DFT results

- β-SiC, tungsten replacing silicon, overall spin moment 1 μB when the defect charge is +1, 2 μB when it is 0: DD-r2SCAN total mass-weighted distortion ΔQ (+1/0) 0.58 amu^½ Å, maximum atomic displacement between charge states +1 and 0 0.05 angstrom
- diamond cubic Si (Fd-3m), Ga on Si's site next to Ga on Si's site, net spin 0 μB at charge 0 and 1 μB at charge -1: HISS total mass-weighted distortion ΔQ (0/-1) 3.08 amu^½ Å, maximum atomic displacement between charge states 0 and -1 0.25 angstrom
- tetragonal SrTiO3, molybdenum replacing titanium, overall spin moment 2 μB when the defect charge is 0, 3 μB when it is -1: HISS (remark: depends on the cell's size; may include a distortion of the host itself) total mass-weighted distortion ΔQ (0/-1) 1.89 amu^½ Å, maximum atomic displacement between charge states 0 and -1 0.11 angstrom
- C (Fd-3m), B on C's site next to a vacancy of C, net spin 1 μB at charge 0 and 2 μB at charge -1: HISS total mass-weighted distortion ΔQ (0/-1) 0.57 amu^½ Å, maximum atomic displacement between charge states 0 and -1 0.13 angstrom
- cubic BN, carbon replacing boron, overall spin moment 0 μB when the defect charge is +1, 1 μB when it is 0: DD-r2SCAN (remark: one charge is never the lowest (negative U)) total mass-weighted distortion ΔQ (+1/0) 1.68 amu^½ Å, maximum atomic displacement between charge states +1 and 0 0.31 angstrom
- rutile GeO2, germanium vacancy, overall spin moment 1 μB when the defect charge is -3, 0 μB when it is -4: HISS total mass-weighted distortion ΔQ (-3/-4) 2.41 amu^½ Å, maximum atomic displacement between charge states -3 and -4 0.18 angstrom
- monoclinic HfO2, titanium–vacancy complex (Ti_{Hf}–V_{O}), O site, CN = 4 (Hf), d_avg = 2.20 Å, M = 1 μB (q = -1), 2 μB (q = -2): r2SCAN meta-GGA total mass-weighted distortion ΔQ (-1/-2) 1.54 amu^½ Å, maximum atomic displacement between charge states -1 and -2 0.13 angstrom
- α-quartz SiO2, vacancy–hydrogen complex (V_{Si}–H_{i}), net spin moment: 1 μB for charge -2, 0 μB for charge -3, metastable defect configuration for charge -2: HSE06 hybrid DFT (remark: one charge is never the lowest (negative U); an unsure charge correction) total mass-weighted distortion ΔQ (-2/-3) 2.36 amu^½ Å, maximum atomic displacement between charge states -2 and -3 0.24 angstrom
- O vacancy near the interface of amorphous HfO2 on monolayer WSe2, layer: amorphous HfO2, distance from interface 1: 6.3 Å, bonded atoms: 3 Hf: HSE06+D3(BJ) (remark: one site in one model; one charge is only metastable; the glass itself may hold the carrier; a nearby site is lower; a lower state of another sort isn't counted; includes a wider rearrangement of the stack; not converged with the cell's size; a lower structure may be missing; this method missed its lab check; includes rebonding) mass-weighted distortion ΔQ (+2/0) 28.7 amu^½ Å
- m-ZrO2, interstitial nitrogen atom, overall spin moment 1 μB when the defect charge is -2, 0 μB when it is -3: DD-r2SCAN (remark: one charge is never the lowest (negative U)) total mass-weighted distortion ΔQ (-2/-3) 5.54 amu^½ Å, maximum atomic displacement between charge states -2 and -3 0.44 angstrom
- beta-Ga2O3 (C2/m), S on O's site next to a vacancy of O, on the O site with 3 Ga neighbours at a mean 1.91 Å and the O site with 4 Ga neighbours at a mean 2.01 Å, net spin 0 μB at charge +2 and 1 μB at charge +1, in a metastable form at charge +1: DD-r2SCAN (remark: one charge is never the lowest (negative U)) total mass-weighted distortion ΔQ (+2/+1) 2.98 amu^½ Å, maximum atomic displacement between charge states +2 and +1 0.18 angstrom
- zinc-blende GaAs (#216), selenium–vacancy complex (Se_{As}–V_{As}), overall spin moment 1 μB when the defect charge is +1, 0 μB when it is 0: HISS (remark: one charge is never the lowest (negative U)) total mass-weighted distortion ΔQ (+1/0) 10.37 amu^½ Å, maximum atomic displacement between charge states +1 and 0 0.88 angstrom